DFT results

LAK on r²SCAN geometries run on β-Ga2O3 (C2/m) with W on 8.33% of the Ga sites (3.2×10²¹ cm⁻³), periodic array of neutral dopants, site beside 6 O, at the undoped r2SCAN lattice, site symmetry m, no spin-orbit coupling (remark: not checked against measurements) finished: computed mean energy of the majority-spin impurity band in the gap (above the valence band edge) = 3.08 eV, computed bottom of the majority-spin impurity band in the gap (above the valence band edge) = 2.90 eV, computed top of the majority-spin impurity band in the gap (above the valence band edge) = 3.19 eV, filling of the majority-spin impurity band in the gap = 100 %, share on W of the majority-spin impurity band in the gap = 81 %, share on W's neighbors of the majority-spin impurity band in the gap = 10 %